Calculated properties

* BaAl2Ga2O7 (P63/m), 4.5 GPa: optB88-vdW calculated smallest direct gap 4.280 eV
* Li2ZnBr2I2 (P1): PBEsol compression modulus 13 GPa
* Rb2SCl4 (I4/mmm): r2SCAN electron band mass 0.94 mₑ
* MoIr3Si5 (P3m1): PET-OMat-S (machine-learned potential) lowest Γ-point phonon frequency excluding acoustic modes (imaginary reported as negative) 61.28 1/cm
* PbSiO4 (F-43m), lattice fixed to that of SnSiO4: SevenNet-l3i5 (machine-learned potential) lowest Γ-point phonon frequency excluding acoustic modes (imaginary reported as negative) -230.4 1/cm
* PdIn5 (P4/mmm), under uniaxial strain of +1.5% in the [110] direction: r2SCAN volume per atom 25 A^3/atom
* Ba2DyBiO6 (Fm-3m), 8 GPa: r2SCAN (remark: doubtful: the average over energy may be far from the value at the Fermi level itself, and can even change the other way) electronic DOS in a window of about ±0.2 eV centered on the Fermi energy 0.319 states/eV per atom
* Ga5ScN6 (Pmm2): r2SCAN ρ 5.541 g/cm^3, mean nearest-neighbor separation 1.962 angstrom, lattice parameter along the a axis 3.229 angstrom, unit-cell parameter b 9.747 angstrom, length of lattice vector c 4.548 angstrom, average Sc-site bond length (4 nearest neighbors) 2.075 angstrom
* V3SnO8 (P2), +1.5% biaxial strain in the (100) plane: MACE-MPA-0 (machine-learned potential) volume per atom 11 A^3/atom
* C8O4Se2 (Pca21), lattice fixed to that of C8O4S2: LDA calculated smallest direct gap 1.202 eV
* BeHgZn3S5 (Imm2): DD-r²SCANH calculated smallest direct gap 2.851 eV
* CrCoPt2 (P4/mmm), under biaxial strain of +1.5% in the (001) plane: PBEsol (remark: doubtful) out-of-plane strain normal to (001) -1.339 %